Computed values

Task: estimate the r²SCAN+rVV10 result for the reaction Ta(NMe2)5 → Ta(NMe2)4* + NMe2* (Ta(NMe2)5 = pentakis(dimethylamido)tantalum) at a full inhibitor layer of (dimethylamino)trimethylsilane (bound by SiMe3(NMe2) → SiC5H14N* + ½ H2; 1.9 per nm²) on bare Ru(0001) (1.57 nm² cell) (remark: not checked against measurements; the inhibitors move aside, over an unknown barrier).
Answer: transition-state energy relative to the separated reactants 1.92 eV, E_TS − E_IS, with the adsorbed state as initial state (IS) 2.56 eV and inhibitor-induced shift in transition-state energy (inhibited minus uninhibited surface, each at its best site) 4.24 eV

Q: What does r²SCAN give for an O atom (of a hydroxyl; neighbours In at 2.10 Å (which has 4 O), In at 2.13 Å (5 O); H at 0.983 Å; 0.98 Å from the defect) at interstitial H (charge +1; as a hydroxyl; nearest metals In at 2.7 Å, In at 2.8 Å, In at 3.1 Å, In at 3.2 Å and In at 3.2 Å) in a-In2O3 (remark: such values missed their lab check; a learned potential made the glass; includes a lasting rearrangement of the glass; the sign means little, as η is near 1)?
A: The electric quadrupole coupling constant C_Q of the O-17 nucleus is 6.54 MHz and the EFG tensor asymmetry is 0.88.

Q: What does HSE06 ΔSCF on r²SCAN+rVV10 geometries give for an N atom (in C7H11HfN; bonded to 2 C and Hf; accepting an H bond from O) of the adsorbed product of the step O-H* + O-Hf(C5H5)(NMe2)2* → (O)2Hf(C5H5)(NMe2)* + HNMe2 (earlier: HfCp(NMe2)3 binds at O-H and loses NMe2 as HNMe2) on am-SiO2 with a surface OH concentration of 4.1 per nm² (adsorption density 0.69 nm⁻²) (remark: its lab check passed, but had no case like this; one small patch, and a learned potential made the glass; the surface is metastable, as it has a lower form; the product may have lower forms)?
A: The E_B(N 1s) (adsorbate-free surface E_vac = 0, calibrated to one experimental line) is 403.94 eV.

Task: estimate the HSE06 on r²SCAN geometries result for an In atom (neighbours O at 2.01, 2.05, 2.10, 2.14 and 2.49 Å; nearest metal Zn at 2.91 Å; 2.79 Å from the defect) at interstitial H (charge 0; as H on metal; nearest metals In at 2.3 Å, In at 2.5 Å, In at 2.6 Å, Ga at 2.7 Å and In at 2.8 Å) in low-density a-InGaZnO4 (ρ = 4.75 g/cm³) (remark: a learned potential made the glass; the structure isn't a minimum in HSE06; this form is never the stable one in HSE06).
Answer: s-orbital spin population in the atom's PAW sphere -0.002 electrons, on-site p spin magnetisation within the PAW radius -0.002 electrons and l = 2 spin population in the atom's PAW augmentation sphere -0.001 electrons

Task: estimate the transition-state theory on HSE06-D3(BJ)//r²SCAN+rVV10 with a ωB97M-V cluster correction result for the reaction CH3* + H* → CH4(g) (recombinative desorption) at the two atoms of one dimer (Si-CH3 and Si-H) on otherwise Cl-covered Si(001)-2×1 (2.36 nm² cell) (remark: r2SCAN+rVV10 missed its lab check on barriers; the reference surface relaxed to a lower form).
Answer: decimal log of the per-second rate constant for surmounting the reaction barrier at 400 °C -8.7, decimal log of the per-second rate constant for surmounting the reaction barrier at 600 °C -3.5, decimal log of the per-second rate constant for surmounting the reaction barrier at 800 °C -0.2 and decimal log of the per-second rate constant for surmounting the reaction barrier at 1000 °C 2.0

Task: estimate the transition-state theory on HSE06-D3(BJ)//r²SCAN+rVV10 result for the reaction [CH3O3S]* + Hf(NMe2)4 → NMe2* + [CH3O3S]Hf(NMe2)3* (Hf(NMe2)4 = tetrakis(dimethylamido)hafnium) at a full inhibitor layer of methanesulfonic acid (bound by MeSO3H + OH* → CH3SO3* + H2O; 4.2 per nm²) on amorphous HfO2 film surface with an areal OH density of 6.7/nm² (in-plane cell area 1.19 nm², pressure of the gas 10 Pa) (remark: not checked against measurements; from a constrained structure, not a true saddle; one patch of a glass that a learned potential made; the constraint may raise the top; with estimated vibrations).
Answer: log10 of the forward rate constant from the adsorbed state (s⁻¹) at 250 °C -6.1

Task: estimate the HSE06 result for an intact N2 molecule in the interstitial space of amorphous In–Ga–Zn oxide (In/Ga/Zn = 4/1/1) (void-adjacent site where it sits as molecular N2 in charge state 0, neither N bonded to a metal, E_F at the CBM, relative to N2 gas) (remark: a learned potential made the glass; not checked against measurements; without dispersion; one site in one model).
Answer: defect formation energy E^f[X^q] for q = 0 0.83 eV

Q: What does r²SCAN+rVV10 give for lone bismuth adatom on suspended monolayer 1H-WSe2 with one W and three of its coordinating Se atoms missing, cut from the upper surface (landing site when arriving from above)?
A: The net Bader charge of Bi is 0.31 e, the m_Hirshfeld(Bi) is 0.04 μ_B, the total spin magnetic moment is 1 μ_B and the nearest-neighbor Bi–W distance is 2.82 Å.